Co2LiSi (Fm-3m) (lattice fixed to that of MnCo2Si) was studied in SCAN, where its computed band gap equals 0.0 eV.

DyIrSi3 (I4mm) was studied in DFT-HSE06, where its computed band gap equals 0.0 eV.

Within DFT-HSE06, Cu3KO2 (P-3m1) (lattice fixed to that of RbCu3O2) is found to have a computed band gap of 2.7 eV.

Within DFT-r2SCAN, RuSc2Sn (P4/mmm) is found to have a computed band gap of 0.0 eV.

NP2W3 (R32) was studied in DFT-HSE06, where its computed band gap equals 0.0 eV.

Within DSH+SOC, ZrCoBi (F-43m) (+2% uniaxial strain along [110]) is found to have a computed band gap of 0.7 eV.

Within optB88-vdW, InGaAs2 (Cm) is found to have a computed band gap of 0.0 eV. Experimentally, Ga0.5In0.5As (alloy, F-43m) has a band gap of 0.81 eV.

Within DFT-r2SCAN, AlNaO6PbSn (R3) is found to have a computed band gap of 1.4 eV.

Cu2O3Sr (Cmmm) (at 15 GPa) was studied in DFT-r2SCAN, where its computed band gap equals 0.0 eV.

GaHf4N2Zn (P-6m2) was studied in DFT-HSE06, where its computed band gap equals 0.0 eV.

Within DFT-HSE06, AsBeNa (P63/mmc) is found to have a computed band gap of 2.0 eV.

Within DFT-r2SCAN, Nb5Ru (P4/mmm) (+0.8% uniaxial strain along [100]) is found to have a computed band gap of 0.0 eV.

F6SnZr (Fm-3m) was studied in DFT-r2SCAN, where its computed band gap equals 4.6 eV.

HfTiZr6 (Cmmm) (on the lattice of HfTiNb6) was studied in DFT-HSE06, where its computed band gap equals 0.0 eV.

Within r2SCAN+rVV10, BaCaZnCd (F-43m) (on the lattice of BaCaZnIn) is found to have a computed band gap of 0.0 eV.

stannite Cu2Se4SiZn was studied in DFT-HSE06, where its computed band gap equals 1.6 eV. Experiment gives Cu2Se4SiZn (wurtz-stannite, Pmn21) a band gap of 2.15 eV (indirect, E perpendicular to c, extrapolated to 0 K).